Simulation summary

Q: What does ωB97M-V/SMD//B3LYP-D4 give for the second intermediate in the aqueous cleavage of the Si-B bond of Si(OH)3-BH3⁻ (a cluster model of boron-doped silicon) by F⁻ (3 further explicit waters, etchant at 1 mol/L, dissociative path; at this point: with the bond broken and nothing in its place) (remark: continuum solvation is poor at so high a charge)?
A: The Wiberg bond index of the Si–B bond to the leaving group is 0.17, the IAO net charge q(Si) of the central atom is 1.84 e and the IAO charge on the leaving B is -0.33 e.